DFT results

DFT (r2SCAN) predicts that Cu3Sn [I4/mmm, tetragonal] has a density of states within about 0.2 eV of the Fermi energy of 0.225 states/eV per atom, an average Fermi velocity of 10.25 10⁵ m/s, a Drude plasma energy ħω_p averaged over directions of 7.751 eV, an intraband plasma energy for polarisation parallel to the basal plane of 7.834 eV, an intraband plasma energy for polarisation parallel to the c axis of 7.582 eV and a ⟨ρλ⟩ (orientational average) of 9.393 10⁻¹⁶ Ω m².

HSE06+D3(BJ) gives Al2B [P-3m1, trigonal] a density of states within about 0.2 eV of the Fermi energy of 0.304 states/eV per atom and an average Fermi velocity of 10.98 10⁵ m/s.

hybrid DFT (HSE06) predicts that SrMgZn2Ga [Imm2, orthorhombic] has a density of states within about 0.2 eV of the Fermi energy of 0.444 states/eV per atom.

WC predicts that hcp calcium (remark: doubtful) has a density of states within about 0.2 eV of the Fermi energy of 1.311 states/eV per atom.

BEEF-vdW gives In5PSb4 [R3m, rhombohedral] a density of states within about 0.2 eV of the Fermi energy of 0.059 states/eV per atom.

LAK predicts that Hf4N [Pm-3m, cubic] has a density of states within about 0.2 eV of the Fermi energy of 0.866 states/eV per atom.

DFT (r2SCAN) predicts that Sc2PSe [P4/mmm] has a density of states within about 0.2 eV of the Fermi energy of 0.372 states/eV per atom, an average Fermi velocity of 6.605 10⁵ m/s, a Drude plasma energy ħω_p averaged over directions of 4.860 eV, an intraband plasma energy for polarisation parallel to the basal plane of 4.835 eV, an intraband plasma energy for polarisation parallel to the c axis of 4.909 eV and a ⟨ρλ⟩ (orientational average) of 14.95 10⁻¹⁶ Ω m².

DFT (r2SCAN) gives Zr2Ru [P-3m1] (on the lattice of Ta2Ru) a density of states within about 0.2 eV of the Fermi energy of 1.032 states/eV per atom.

DFT (r2SCAN) gives Rh3Co [Pm-3m] a density of states within about 0.2 eV of the Fermi energy of 0.947 states/eV per atom, an average Fermi velocity of 4.398 10⁵ m/s, a spin polarization near EF of -35.27 % and a maximum local spin moment of 2.293 μ_B.

DFT (r2SCAN) predicts that TiMo7 [P4/mmm] (-2% biaxial strain in the (001) plane) has a density of states within about 0.2 eV of the Fermi energy of 0.477 states/eV per atom, an E_strained − E_unstrained of 20.27 meV atom⁻¹ and a mean in-plane normal stress in the tension-positive convention of -10.83 GPa.

r2SCAN+rVV10 gives dicobalt nitride [Pnnm, orthorhombic] (+2.4% biaxial strain parallel to (001), zero out-of-plane strain) a density of states within about 0.2 eV of the Fermi energy of 0.833 states/eV per atom, an E_strained − E_unstrained of 18.79 meV atom⁻¹ and a mean in-plane normal stress in the tension-positive convention of 13.34 GPa.

DFT (LDA) gives ScPtAgIn [F-43m, cubic] a density of states within about 0.2 eV of the Fermi energy of 0.496 states/eV per atom and an average Fermi velocity of 5.706 10⁵ m/s.